Calculated properties

r²SCAN+rVV10 shifted to the HSE06 gap run on C10H8CdCl2N2 (space group #50) finished: refractive index n (λ → ∞) = 1.81, high-frequency dielectric constant = 3.29, index of refraction at 589 nm = 1.86, birefringence Δn at long wavelengths = 0.322, birefringence at 589 nm = 0.368, Abbe number = 24
r²SCAN run on NiCuH (space group #123) finished: V/N = 8.0 A^3/atom
r²SCAN run on Ba3Au2Ge4 (space group C2/m) finished: stiffness coefficient c11 = 84.3 GPa, stiffness coefficient c12 = 32.2 GPa, stiffness coefficient c13 = 33.8 GPa, stiffness coefficient c22 = 104 GPa, stiffness coefficient c23 = 36.0 GPa, stiffness coefficient c33 = 90.1 GPa
r²SCAN shifted to the HSE06 gap run on Ra3Sc2AmO9 (space group P-3m1) finished: index of refraction at 589 nm for light polarized perpendicular to the c-axis = 2.26, refractive index nc at 589 nm = 2.31
r²SCAN+U run on CaCoF5 (space group #12) finished: energy separation to the next valence band of the same spin = 0.00 eV
r²SCAN run on CaAl2Sn2 (space group P-3m1) finished: average Bader volume of Ca = 15.4 Å3, average Bader volume of Al = 13.6 Å3, average Bader volume of Sn = 44.4 Å3
r²SCAN+U run on Ba2FeGe2O7 (space group #113) finished: compression modulus = 80 GPa
r²SCAN+rVV10 run on C14H14N2O2S (space group #2) finished: E_hull = 237 meV/atom, cohesion energy = 4.92 eV atom⁻¹, crystal density = 1.46 g cm⁻³
r²SCAN run on SrRhPdGa2 (space group #129) finished: mean net atomic charge of Sr from Bader analysis = 1.41 e, mean net atomic charge of Rh from Bader analysis = -1.11 e, mean net atomic charge of Pd from Bader analysis = -0.74 e, mean net atomic charge of Ga from Bader analysis = 0.22 e
r²SCAN run on CaSc2Au3 (space group #123) finished: bare conduction-electron plasma energy Ep = 5.01 eV, lowest of the three principal unscreened plasma energies = 3.26 eV, lowest plasmon energy = 11.71 eV, −ε1/ε2 at 633 nm = 0.70, solar-weighted absorptance of an optically thick sample = 39 %, luminous transmittance T_lum for a 10 nm thin film = 54 %
r²SCAN run on YAgAuZn (space group #216) finished: DOS at the Fermi level = 0.63 per eV per atom
r²SCAN+rVV10 run on LiDyTe2 (space group #164) (remark: 4f levels left out) finished: E_hull = 0.0 meV/atom, crystal density = 6.27 g cm⁻³, spin-orbit-corrected formation energy per atom = -1.512 eV atom⁻¹